{"formula": "SiO2(101) (α-cristobalite, single SiOH: 4.9 nm⁻²)", "case": "Br atom (in a molecule with no bond to the surface; bonded to 3 F) of intact adsorbed BrF3, coverage = 0.61/nm2", "xc": "HSE06 ΔSCF on r2SCAN+rVV10 geometries", "remark": "not checked against measurements; less sure, as electrons probably drifted into a level that the hole pulls down", "E_B(Br 3d5/2) − E_B(Br 3d5/2 of Br bonded to 3 F in gas-phase BrF3) [eV]": -1.29}
{"formula": "bare zinc-blende ZnS(110)", "case": "Br atom (bonded to Zn of the surface; accepting an H bond from S) of reacted HBr (split into Br (on Zn) and H (on S)), coverage 0.82 per nm²", "xc": "HSE06 ΔSCF on r2SCAN+rVV10 geometries", "remark": "not checked against measurements; other products may be lower", "Br 3d5/2 binding energy shift relative to Br bonded to H in gas-phase HBr [eV]": -3.79}
{"formula": "pristine Ru(0001)", "case": "Br atom (bonded to Si, and to Ru of the surface; one of 3 alike) of intact adsorbed SiBr4, coverage = 0.99/nm2", "xc": "PBEsol ΔSCF on r2SCAN+rVV10 geometries", "remark": "not checked against measurements; at best metastable, as a reacted form is lower", "BE(Br 3d5/2) + Φ(adsorbate-free surface) − BE(Br 3d5/2, Br bonded to Si in SiBr4 gas) [eV]": -1.25}
{"formula": "hydroxylated monoclinic HfO2(-111), with 2.3 terminal OH and 2.3 bridging OH per nm²", "case": "Br atom (bonded to Br, and to Hf of the surface) of intact adsorbed Br2, coverage 0.76 per nm²", "xc": "PBEsol ΔSCF on r2SCAN+rVV10 geometries", "remark": "not checked against measurements; less sure, as electrons probably drifted into a level that the hole pulls down", "Br 3d5/2 core-level shift (CLS) from Br bonded to Br in the free Br2 molecule [eV]": -2.08}